| crystal | space group | system | theory | remark | result |
|---|---|---|---|---|---|
| Sr2CaSbBr2Cl | P4/mmm | - | HSE06 | - | computed bandgap 2.24 eV |
| F6Na2Te | P-31m, trigonal | - | PBEsol | - | bulk modulus B 39 GPa |
| AsB4P2Sb | Pmm2, orthorhombic | - | PBEsol | doubtful | low-frequency dielectric constant 10.7 |
| CaSe2Sn | R-3m, rhombohedral | - | PBEsol | - | calculated density 5.006 g cm⁻³; average nearest-neighbor distance 2.958 Å; a-axis length 4.184 Å; c lattice constant 20.79 Å; ⟨d⟩ from the Ca site to its 6 NNs 2.942 Å |
| AgAuCaIn | F-43m, cubic | - | PBEsol | without LO-TO splitting | highest phonon wavenumber at q = 0 (without LO–TO splitting) 205 cm^-1 |
| CaClI3Rb2 | Immm, orthorhombic | - | PBEsol | doubtful | harmonic average of the effective mass of holes over crystal directions 1.387 m₀ |
| Al2NbW5 | P-4m2, tetragonal | - | PET-OMAD-S (machine-learned potential) | - | formation energy per atom -0.06 eV atom⁻¹ |
| Ag2O6PV | C2/m, monoclinic | at 6 gigapascals | r²SCAN | without LO-TO splitting | highest phonon wavenumber at q = 0 (without LO–TO splitting) 1096 cm^-1 |
| Ag2CsKTe2 | P-3m1, trigonal | - | DD-r2SCANH | - | computed bandgap 1.35 eV |
| BCu2GaS4 | I-4, tetragonal | - | rev-vdW-DF2 | - | cell volume per atom 16.4 Å³ per atom |
| Al2NbPt | P4/mmm, tetragonal | uniaxial strain ε = -1.5% along [001] | SevenNet-l3i5 (machine-learned potential) | - | strain-induced change in total energy 0.517 meV per atom; axial stress under uniaxial loading (tensile positive) -0.667 GPa |
| TaMoCN | Pmm2 | - | PBEsol | - | minimum optical phonon frequency ω_min at the Γ point (imaginary modes negative) 197.3 cm^-1 |